Formula; Space group; Functional; Remark; Result; experiment
RbCaH2F; P4/mmm, tetragonal; r²SCAN; -; "shortest Ca–F distance 2.23 Å; shortest Ca–H distance 2.25 Å; shortest Rb–H distance 3.17 Å"; -
HgSe; Pnma; r2SCAN+rVV10; -; bulk modulus B0 25 GPa; HgSe (zincblende, F-43m): bulk modulus = 51.7 GPa
Y4AlSi3; Pmm2, orthorhombic; r²SCAN; -; calculated energy gap 0.0 eV; -
KLiZrO3; Cmcm, orthorhombic; r²SCAN; -; "electron density-of-states effective mass 2.7 m₀; effective conduction band density of states (300 K) 1.1e+20 cm^-3; gap to the next-higher conduction band 1.09 eV; mh* 4.0 m₀; hole density-of-states effective mass 13 m₀; NV (300 K) 1.1e+21 cm^-3"; -
LaZn2Sn2; I4/mmm, tetragonal; r²SCAN; -; "energy width ΔE of the hyperbolic window 0.00 eV; mean imaginary part of the interband dielectric function from 800 to 2500 nm 33"; -
Ba6IrP; P-31m, trigonal; r2SCAN+rVV10; -; net spin moment with SOC 0.97 μB per formula unit; -
Tl2HgPuCl6; R3, rhombohedral; r2SCAN+rVV10; -; "mh* (ab plane) 3.7 m₀; hole effective mass along c 2.1 m₀"; -
Ti2FeIr; Fm-3m, cubic; r²SCAN; metallic, and in good metals electrons carry most of the heat; "bulk/shear modulus ratio 2.26; longitudinal sound velocity 5.52 km s⁻¹; shear-wave speed cs 2.91 km s⁻¹; average sound speed v_avg 3.26 km s⁻¹; Debye temperature (ΘD) 400 K; lower limit of lattice thermal conductivity 1.1 W m-1 K-1"; -
TlSrCl3; Cmcm; r2SCAN+rVV10; -; "hole effective mass along c 1.3 m₀; mh* along a 1.6 m₀; hole effective mass along the b axis 2.5 m₀"; -
Ba2Ce3O8; C2/m, monoclinic; r2SCAN shifted to the HSE06 gap; -; "refractive index along a* (λ = 589 nm) 1.89; refractive index along the c axis at 589 nm 2.03; refractive index nb at 589 nm 2.06"; -
Fe2Rh3Ir3; Pmmm, orthorhombic; r²SCAN; -; magnetization M 0.0 μB/atom; -
Zr11Co4Al9; Cmmm, orthorhombic; r²SCAN; -; "Neel temperature 194 K; mean-field transition temperature TMF 391 K; θCW 111 K; magnon energy bandwidth 295 meV; maximum magnon propagation speed 70 km s⁻¹; magnon velocity (minimum) 17 km s⁻¹"; -